Simulation summary

pair of bare Cu(111) and, as its reference, amorphous SiO₂ with 4.1 OH/nm², initial uptake of methoxo(methyl)bis(methylcyclopentadienyl)hafnium after the inhibitor butylphosphonic acid (100 Pa; a layer with a one-molecule gap in each cell wherever it stays), precursor at 10 Pa / transition-state theory on optB88-vdW//r2SCAN+rVV10 (no better than guessing on published processes) (remark: r2SCAN+rVV10 missed its lab check on sticking probabilities; first steps on ideal surfaces, not a film's selectivity; one patch of a glass that a learned potential made; the reference surface relaxed to a lower form; the slab has a lower form; this approach missed its lab check on selectivity; uptake on Cu(111) may be too low; uptake on SiO2 is rough) / log10 of the uptake rate on Cu(111) over that on SiO2 (150 °C): -24.2 / log10 of the uptake rate on Cu(111) over that on SiO2 (250 °C): -19.5 / log10 of the uptake rate on Cu(111) over that on SiO2 (350 °C): -16.3